Calculated properties

Q: What does SevenNet-l3i5 (machine-learned potential) give for Mg$_2$Pb$_2$SSe$_2$Te (P$\bar{1}$)?
A: The transverse speed of sound in a polycrystal is 1.837 km/s and the elastic Debye temperature is 205.8 K.

Task: estimate the PET-OMat-S (machine-learned potential) result for Al$_7$CoCu$_2$Rh (C2).
Answer: transverse speed of sound in a polycrystal 3.338 km/s and elastic Debye temperature 458.5 K

Task: estimate the PET-OMAD-S (machine-learned potential) result for C$_7$Ge$_2$HfSi$_4$ (Cm).
Answer: transverse speed of sound in a polycrystal 4.614 km/s and elastic Debye temperature 675.4 K

Q: What does r2SCAN give for NbPd$_6$Ta (P$\bar{6}$m2)?
A: The transverse speed of sound in a polycrystal is 2.679 km/s and the elastic Debye temperature is 360.1 K.

Q: What does SevenNet-l3i5 (machine-learned potential) give for NaCuCd4In2S8 (Amm2)?
A: The transverse speed of sound in a polycrystal is 1.860 km/s and the elastic Debye temperature is 212.8 K.

Q: What does SevenNet-l3i5 (machine-learned potential) give for Al$_2$B$_4$FeMn$_3$ (Cm)?
A: The transverse speed of sound in a polycrystal is 4.318 km/s and the elastic Debye temperature is 687.7 K.

Q: What does HSE06 give for BaGeSn$_2$ (I$\bar{4}$2m)?
A: The transverse speed of sound in a polycrystal is 1.851 km/s and the elastic Debye temperature is 198.7 K.

Task: estimate the PET-MAD-S 1.6 (machine-learned potential) result for AuGe$_8$La$_4$Pt$_3$ (Cm).
Answer: transverse speed of sound in a polycrystal 1.867 km/s and elastic Debye temperature 224.3 K

Q: What does PBEsol give for BeTe$_2$Zn (Pna2$_1$)?
A: The transverse speed of sound in a polycrystal is 2.370 km/s and the elastic Debye temperature is 269.2 K.

Task: estimate the PBEsol+D3 result for Bi$_2$CaO$_6$Sr (R3).
Answer: transverse speed of sound in a polycrystal 2.605 km/s and elastic Debye temperature 346.9 K

Task: estimate the PET-OMAD-S (machine-learned potential) result for CdLi$_2$Se$_3$SiTe (Cm).
Answer: transverse speed of sound in a polycrystal 1.766 km/s and elastic Debye temperature 202.1 K

Q: What does HSE06 give for CS$_3$Sc$_4$ (Cmmm)?
A: The transverse speed of sound in a polycrystal is 4.801 km/s and the elastic Debye temperature is 622.2 K.

Q: What does PET-MAD-S 1.6 (machine-learned potential) give for Ba$_6$Ge$_3$Si$_2$SnZn$_6$ (P$\bar{6}$2m)?
A: The transverse speed of sound in a polycrystal is 2.449 km/s and the elastic Debye temperature is 266.0 K.

Q: What does HISS+SOC give for In6AlGaPtO8 (F-43m, No. 216)?
A: The transverse speed of sound in a polycrystal is 3.013 km/s and the elastic Debye temperature is 413.0 K.

Task: estimate the r2SCAN result for Au$_2$BaCuPt$_2$ (Cccm).
Answer: transverse speed of sound in a polycrystal 1.724 km/s and elastic Debye temperature 212.7 K

Task: estimate the PET-OMat-S (machine-learned potential) result for HfIn$_2$Ru$_8$Sc$_5$ (P2/m).
Answer: transverse speed of sound in a polycrystal 2.630 km/s and elastic Debye temperature 343.2 K

Q: What does Stillinger-Weber (force field) give for Cd$_6$S$_3$Se$_2$Te$_5$Zn$_4$ (Pm)?
A: The transverse speed of sound in a polycrystal is 2.222 km/s and the elastic Debye temperature is 244.9 K.

Task: estimate the r2SCAN result for CuSScSe (Cm).
Answer: transverse speed of sound in a polycrystal 2.806 km/s and elastic Debye temperature 347.6 K

Q: What does SevenNet-l3i5 (machine-learned potential) give for Zr4Si5Ge3 (Cm)?
A: The transverse speed of sound in a polycrystal is 3.239 km/s and the elastic Debye temperature is 413.8 K.

Q: What does PET-OMat-S (machine-learned potential) give for Co$_2$CuNi$_4$Pt$_3$ (C2)?
A: The transverse speed of sound in a polycrystal is 2.515 km/s and the elastic Debye temperature is 360.7 K.

Q: What does r2SCAN give for Cl$_5$CsNiRb (Imm2)?
A: The transverse speed of sound in a polycrystal is 1.482 km/s and the elastic Debye temperature is 156.3 K.

Q: What does PET-OMat-S (machine-learned potential) give for AgCdGaSeTe$_2$ (Cc)?
A: The transverse speed of sound in a polycrystal is 1.633 km/s and the elastic Debye temperature is 173.3 K.

Task: estimate the PET-MAD-S 1.6 (machine-learned potential) result for As$_4$SSc$_6$Te (C2/m).
Answer: transverse speed of sound in a polycrystal 3.436 km/s and elastic Debye temperature 410.9 K

Task: estimate the PBEsol result for Co$_8$Cu (I4/mmm).
Answer: transverse speed of sound in a polycrystal 3.365 km/s and elastic Debye temperature 511.2 K

Q: What does MACE-MPA-0 (machine-learned potential) give for Rb2Hg4ScAlTe8 (P222)?
A: The transverse speed of sound in a polycrystal is 1.018 km/s and the elastic Debye temperature is 97.88 K.

Task: estimate the PBEsol result for BiCdClS$_2$ (C2/m).
Answer: transverse speed of sound in a polycrystal 1.880 km/s and elastic Debye temperature 218.9 K

Q: What does PBEsol give for Co3PdNi2 (P4/mmm)?
A: The transverse speed of sound in a polycrystal is 3.330 km/s and the elastic Debye temperature is 494.4 K.

Q: What does PET-MAD-S 1.6+D3(BJ) (machine-learned potential) give for AsPSb$_2$Sr$_6$ (Pmm2)?
A: The transverse speed of sound in a polycrystal is 2.362 km/s and the elastic Debye temperature is 239.9 K.

Task: estimate the PET-OMat-S (machine-learned potential) result for Ru5Ni3Ir3Co (Imm2).
Answer: transverse speed of sound in a polycrystal 3.041 km/s and elastic Debye temperature 428.7 K

Task: estimate the PET-OMat-S (machine-learned potential) result for CaMo$_2$O$_8$Pb (I$\bar{4}$).
Answer: transverse speed of sound in a polycrystal 2.253 km/s and elastic Debye temperature 308.1 K

Q: What does PET-MAD-S 1.6 (machine-learned potential) give for MoN$_6$Nb$_5$ (P$\bar{3}$1m)?
A: The transverse speed of sound in a polycrystal is 5.003 km/s and the elastic Debye temperature is 746.4 K.

Task: estimate the PBEsol result for AsCa$_2$CdSb (Cmc2$_1$).
Answer: transverse speed of sound in a polycrystal 2.294 km/s and elastic Debye temperature 253.2 K